Simulation summary

HSE06 gives a threefold-coordinated Si atom (O_3≡Si•) near the interface of SiO2 on polar 4H-SiC faces (4.6 Å into the amorphous SiO2 from interface 1, the Si face, (0001), of 4H-SiC against SiO2, total charge 0, reaction: Si-H → bare Si + H on a nearby anion) (remark: one path at one site in one model; this method missed its lab check) a forward activation energy of 3.69 eV, an activation energy for the reverse reaction, Ea,r of 1.41 eV and a reaction energy of 2.29 eV.
HSE06 gives a regular O atom near the amorphous Al2O3/bixbyite In2O3(001) interface (1.9 Å into the amorphous Al2O3 from interface 1, total charge +1, reaction: O-H → H on another O, sought towards the channel's middle) (remark: one path at one site in one model; the reactants have a lower arrangement; not checked against measurements) a forward activation energy of 0.20 eV.
HSE06 gives an O vacancy near the interface of amorphous HfO2 on amorphous In3GaZn2O8 (6.3 Å into the amorphous In3GaZn2O8 from interface 2, total charge +1, reaction: H in the O vacancy → the vacancy + H on a nearby anion) (remark: one path at one site in one model; may include a change elsewhere in the stack; not checked against measurements) a forward activation energy of 1.41 eV.
r2SCAN+rVV10 gives a Ga dangling bond (backed by three N) near the interface of SiO2 on the polar faces of GaN (0.7 Å into the GaN from interface 1, the Ga face, (0001), of GaN against SiO2, total charge 0, reaction: Ga• + NH3 → Ga-NH2 + H) (remark: one path at one site in one model; the released atom ends up bonded, not free; not checked against measurements) a forward activation energy of 1.28 eV, an activation energy for the reverse reaction, Ea,r of 0.06 eV and a reaction energy of 1.22 eV.
r2SCAN+rVV10 predicts that a Si_3≡Si• centre near the interface of SiO2 on Si0.75Ge0.25(001) strained to Si (0.8 Å into the Si0.75Ge0.25 from interface 2, total charge 0, reaction: Si• + H2 → Si-H + H) (remark: one path at one site in one model; the released atom ends up bonded, not free; an end point may not be fully relaxed; the same calculation in HSE06 missed its lab check) has a forward activation energy of 1.07 eV.
HISS gives O vacancy near the amorphous Al2O3/amorphous InGa3Zn2O8 interface (0.7 Å into the amorphous Al2O3 from interface 1, total charge +2, reaction: H in the O vacancy + H on a nearby anion → the vacancy + H2) (remark: one path at one site in one model; not checked against measurements) a forward activation energy of 0.94 eV, an activation energy for the reverse reaction, Ea,r of 0.75 eV and a reaction energy of 0.18 eV.
r2SCAN+rVV10 predicts that a regular Hf-O bond near the interface of monoclinic HfO2(001) on amorphous SiO2 (0.3 Å into the monoclinic HfO2 from interface 1, total charge 0, reaction: Hf-O + HF → Hf-F + H-O) (remark: one path at one site in one model; the bonds that change differ from those named; not checked against measurements) has a forward activation energy of 0.25 eV, an activation energy for the reverse reaction, Ea,r of 0.37 eV and a reaction energy of -0.12 eV.
r2SCAN predicts that a regular Si-O bond near the interface of Si4O5N2 on Si(001) (0.7 Å into the Si from interface 1, total charge 0, reaction: Si-O + H2 → Si-H + H-O) (remark: one path at one site in one model; not checked against measurements) has a forward activation energy of 1.21 eV, an activation energy for the reverse reaction, Ea,r of 1.24 eV and a reaction energy of -0.03 eV.
HSE06 predicts that the •Ga≡As3 defect near the HfO2/GaAs(110) interface (1.0 Å into the GaAs from interface 2, the lower (110) face of GaAs against HfO2, total charge +1, reaction: Ga-H + H on an anion → bare Ga + H2) (remark: one path at one site in one model; the reactants have a lower arrangement; not checked against measurements) has a forward activation energy of 0.09 eV and a reaction energy of -0.41 eV.
RPBE predicts that an O vacancy near the interface of HfO2/SiO2 on the Si(110) substrate (0.3 Å into the amorphous SiO2 from interface 1, the upper (110) face of Si against SiO2, total charge 0, reaction: Si-Si + H2 → Si-H + H-Si) (remark: one path at one site in one model; not checked against measurements) has a forward activation energy of 1.26 eV, an activation energy for the reverse reaction, Ea,r of 2.09 eV and a reaction energy of -0.84 eV.
HSE06 gives an O vacancy near the interface of Al2O3 on Ga-terminated GaAs(001) (5.8 Å into the amorphous Al2O3 from interface 1, the upper cation-terminated (001) face of GaAs against Al2O3, total charge +1, reaction: H in the O vacancy → the vacancy + H on a nearby anion) (remark: one path at one site in one model; an end point may not be fully relaxed; not checked against measurements) a forward activation energy of 2.20 eV, an activation energy for the reverse reaction, Ea,r of 0.39 eV and a reaction energy of 1.81 eV.
r2SCAN predicts that an N vacancy near the interface of Si3N4 on the polar faces of Al0.25Ga0.75N (3.4 Å into the amorphous Si3N4 from interface 1, the metal face, (0001), of Al0.25Ga0.75N against Si3N4, total charge +2, reaction: H in the N vacancy → the vacancy + H on a nearby anion) (remark: one path at one site in one model; not checked against measurements) has a forward activation energy of 1.47 eV, an activation energy for the reverse reaction, Ea,r of 1.79 eV and a reaction energy of -0.33 eV.
HSE06 predicts that a Si DB backed by three O atoms near the Si(110)/SiO2 interface (4.3 Å into the amorphous SiO2 from interface 2, total charge 0, reaction: Si• + H2 → Si-H + H) (remark: one path at one site in one model; the reactants have a lower arrangement; this method missed its lab check) has a forward activation energy of 0.22 eV.
HISS gives Si dangling bond back-bonded to two Si and one O near the HfO2/Si(001) interface (0.6 Å into the Si from interface 2, the lower (001) face of Si against HfO2, total charge 0, reaction: Si-H → bare Si + H in a nearby bond) (remark: one path at one site in one model; the same calculation in HSE06 missed its lab check) a forward activation energy of 2.93 eV, an activation energy for the reverse reaction, Ea,r of 0.61 eV and a reaction energy of 2.32 eV.
r2SCAN predicts that an N dangling bond (backed by two Si) near the interface of Si3N4 on the polar faces of GaN (2.4 Å into the amorphous Si3N4 from interface 2, the N face, (000-1), of GaN against Si3N4, total charge 0, reaction: N• + H2 → N-H + H) (remark: one path at one site in one model; the released atom ends up bonded, not free; not checked against measurements) has a forward activation energy of 0.91 eV.
LC-ωPBE gives a Ga DB (As_2O back-bonded) near Al2O3/In0.5Ga0.5As(001) with cation termination (0.5 Å into the In0.5Ga0.5As from interface 2, the lower cation-terminated (001) face of In0.5Ga0.5As against Al2O3, total charge 0, reaction: Ga• + HCl → Ga-Cl + H) (remark: one path at one site in one model; the dangling bond's spin starts on another atom; the released atom ends up bonded, not free; not checked against measurements) a forward activation energy of 0.17 eV.
HISS gives an N dangling bond (backed by three Ga) near the interface of Al2O3 on GaN(0001) (1.1 Å into the GaN from interface 2, the N face, (000-1), of GaN against Al2O3, total charge +1, reaction: among the atoms of N-H + H on an anion, a step that breaks N-H and O-H and forms N-H, Al-O and O-H) (remark: one path at one site in one model; a more direct path may be much lower; the reactants have a lower arrangement; not checked against measurements) a forward activation energy of 1.03 eV.
r2SCAN gives a regular O atom near the interface of amorphous Al2O3 on amorphous InGaZnO4 (2.0 Å into the amorphous Al2O3 from interface 1, total charge +1, reaction: O-H → H on another O, sought towards the channel's middle) (remark: one path at one site in one model; not checked against measurements) a forward activation energy of 0.09 eV, an activation energy for the reverse reaction, Ea,r of 0.40 eV and a reaction energy of -0.30 eV.
HSE06 predicts that an O vacancy near the interface of amorphous HfO2 on amorphous InGaZn4O7 (2.9 Å into the amorphous InGaZn4O7 from interface 2, total charge +1, reaction: H in the O vacancy → the vacancy + H on a nearby anion) (remark: one path at one site in one model; an end point may not be fully relaxed; may include a change elsewhere in the stack; more than one step, with one saddle converged; not checked against measurements) has a forward activation energy of 1.05 eV and an activation energy for the reverse reaction, Ea,r of 0.76 eV.
HISS gives near-interface regular Al–O bond, a-HfO2 on a-Al2O3 (0.3 Å into the amorphous Al2O3 from interface 2, total charge 0, reaction: Al-O + H2O → Al-OH + H-O) (remark: one path at one site in one model; not checked against measurements) a forward activation energy of 0.83 eV, an activation energy for the reverse reaction, Ea,r of 0.12 eV and a reaction energy of 0.71 eV.
r2SCAN gives regular O atom near the a-Al2O3/a-InGaZn4O7 interface (0.7 Å into the amorphous Al2O3 from interface 1, total charge +1, reaction: O-H → H on another O, sought towards the channel's middle) (remark: one path at one site in one model; not checked against measurements) a forward activation energy of 0.03 eV, an activation energy for the reverse reaction, Ea,r of 0.35 eV and a reaction energy of -0.32 eV.
RPBE gives a Ge dangling bond back-bonded to three Ge atoms near the GeO2/Ge(001) interface (1.5 Å into the Ge from interface 2, total charge 0, reaction: Ge• + H2 → Ge-H + H) (remark: one path at one site in one model; the released atom ends up bonded, not free; the reactants have a lower arrangement; not checked against measurements) a forward activation energy of 0.71 eV.
r2SCAN gives a C3≡Si• dangling bond near the Al2O3/4H-SiC(0001) interface (0.8 Å into the 4H-SiC from interface 1, the Si face, (0001), of 4H-SiC against Al2O3, total charge 0, reaction: Si• + H2 → Si-H + H) (remark: one path at one site in one model; the same calculation in HSE06 missed its lab check) a forward activation energy of 0.52 eV, an activation energy for the reverse reaction, Ea,r of 0.08 eV and a reaction energy of 0.44 eV.
RPBE gives near-interface regular In–O bond, a-Al2O3 on a-In3GaZn2O8 (1.7 Å into the amorphous In3GaZn2O8 from interface 1, total charge 0, reaction: In-O + H2 → In-H + H-O) (remark: one path at one site in one model; may include a change elsewhere in the stack; no saddle lies above both ends; not checked against measurements) a forward activation energy of 0.57 eV.